Within PET-MAD-S 1.6+D3(BJ) (machine-learned potential), C₇H₆N₄Se₃ (P-1) is found to have an E_form of 0.1 eV/atom.

Within MS-PBEl, Pd₄CuNiIn₆ (I4/mmm) (remark: doubtful: it includes the strain energy of another functional's geometry) is found to have an E_form of -0.4 eV/atom.

Within LDA, Ti₂FeAuCo₂Al₂ (P-4m2) (remark: not the ground state; doubtful: it includes the strain energy of another functional's geometry) is found to have an E_form of -0.6 eV/atom.

Within HSE06, antifluorite dimagnesium silicide is found to have an E_form of -0.2 eV/atom. As measured, it has a formation enthalpy of -63.59 kJ/mol (cubic).

TaV₃Co₄Ge₄ (P-1) was studied in MACE-MPA-0 (machine-learned potential), where its E_form equals -0.3 eV/atom.

Sn8TeSe7 (Cm) was studied in r²SCAN+rVV10, where its E_form equals -0.4 eV/atom.

Within OFR2, SrCa₂Pt₉ (R-3m) (remark: doubtful: it includes the strain energy of another functional's geometry) is found to have an E_form of -0.8 eV/atom.

Within SOGGA, Ba₄CuAgIn₂O₈ (I4/mmm) (remark: doubtful: it includes the strain energy of another functional's geometry) is found to have an E_form of -1.6 eV/atom.

Within RPA@PBEsol, NiCo₂ (Fd-3m) (remark: doubtful: it includes the strain energy of another functional's geometry) is found to have an E_form of 0.2 eV/atom.

Cu₂PdAuSn₂ (P4/nmm) was studied in PET-OMat-S (machine-learned potential), where its E_form equals -0.2 eV/atom.

Within rMS-RPBEl, YZr₄TiGe₄ (P4/m) (remark: doubtful: it includes the strain energy of another functional's geometry) is found to have an E_form of -0.8 eV/atom.

Within rMS-RPBEl, YIr₂P₂ (P4/nmm) is found to have an E_form of -1.0 eV/atom.